Calculated properties

Task: estimate the MACE-MPA-0 (machine-learned potential) result for NiCu₃In₂ (P-3m1) (biaxially strained by +1.2% in the (10-10) plane).
Answer: lowest Γ-point phonon frequency excluding acoustic modes (imaginary reported as negative) 70.26 cm⁻¹

Task: estimate the PBEsol result for TaMoCo₂ (Cmmm).
Answer: average volume per atom 13.1 Å3/atom

Task: estimate the HSE06 result for LaYMn2Ru2P4 (C222).
Answer: formation energy from the elements -0.75 eV/atom

Q: What does SCAN+rVV10 give for CaCdAsCl (R-3m)?
A: The average volume per atom is 24.5 Å3/atom.

Task: estimate the PBEsol result for Sr₂Sc₂O₅ (P4/mmm).
Answer: average volume per atom 14.2 Å3/atom

Task: estimate the r2SCAN+D3(BJ)-ATM result for K₂ThSnSe₂S₂ (P2/m).
Answer: electron effective mass m* 0.82 m0

Q: What does SevenNet-l3i5+D3(BJ) (machine-learned potential) give for NaLuRuH₆ (F-43m)?
A: The average volume per atom is 8.9 Å3/atom.

Q: What does r²SCAN give for Li₃Zr₃PdPt₂Ga₃ (Imm2)?
A: The D_calc is 8.829 g cm⁻³, the average nearest-neighbour interatomic distance is 2.723 Å, the a is 4.459 Å, the unit-cell parameter b is 13.38 Å, the c lattice constant is 6.307 Å and the average bond length from Pt to its 8 closest atoms is 2.734 Å.

Q: What does PBEsol give for InAl₃N₃P (Pm) ((001) in-plane biaxial strain of -2.25%, no out-of-plane cell relaxation)?
A: The calculated energy band gap is 0.00 eV.

Q: What does LDA give for MgNi₃S₄ (P-43m)?
A: The calculated energy band gap is 0.00 eV.

Task: estimate the rigid-ion Morse (force field) result for ZnTiO₃ (P-1) (biaxially strained by -1% in the (001) plane).
Answer: average volume per atom 13.9 Å3/atom

Task: estimate the PBEsol result for NaGeO₆I (P312) (remark: without LO-TO splitting).
Answer: highest Γ-point phonon frequency 691 cm⁻¹

Q: What does PBEsol give for LaMnSi2 (Cmcm)?
A: The lowest Γ-point phonon frequency excluding acoustic modes (imaginary reported as negative) is 106.3 cm⁻¹.

Task: estimate the r²SCAN result for KInRuH₆ (P312).
Answer: elastic stiffness coefficient c33 49.05 GPa, elastic stiffness coefficient c44 5.50 GPa and isotropic Poisson ratio (VRH) 0.335

Task: estimate the SevenNet-l3i5 (machine-learned potential) result for WVZrSnS₈ (P-1).
Answer: formation energy from the elements -0.75 eV/atom

Q: What does r²SCAN give for HgScAu₂Si₂ (P-6m2) (biaxially strained by +1.5% in the (0001) plane) (remark: doubtful)?
A: The strain energy is 4.444 meV atom⁻¹.